Computed values

1. gaseous AsO2(OH), name: hydroxodioxoarsenic: binary-encounter-Bethe (BEB) theory on G0W0 levels//ωB97X-D3(BJ) (remark: not checked against measurements) total cross section for ionization by electron impact at 200 eV 6.72 Å², total cross section for ionization by electron impact at 500 eV 4.17 Å², total cross section for ionization by electron impact at 1000 eV 2.58 Å²
2. gaseous TiF4(CO), name: carbonyltetrafluorotitanium: binary-encounter-Bethe (BEB) theory on G0W0 levels//ωB97X-D3(BJ) (remark: not checked against measurements) total cross section for ionization by electron impact at 200 eV 9.59 Å², total cross section for ionization by electron impact at 500 eV 6.36 Å², total cross section for ionization by electron impact at 1000 eV 4.06 Å²